Within HSE06, a (001)-oriented surface of CoS4Ti2 [C2/m, monoclinic] (5.1 Å film) is found to have a vacuum work function of 5.2 eV.
Within r2SCAN, a (111)-oriented surface of nickel (14.0 Å film) is found to have a vacuum work function of 4.9 eV. When it is measured, the work function is 5.2 eV ((111) face).
Within BEEF-vdW, a (11-20)-oriented surface of CoLa6Rh [R-3, rhombohedral] (10.1 Å film) is found to have a vacuum work function of 2.7 eV.
A (110)-oriented surface of AgCuIn8Ni2 [P422, tetragonal] (9.3 Å film) was studied in r²SCAN+rVV10, where its vacuum work function equals 4.6 eV.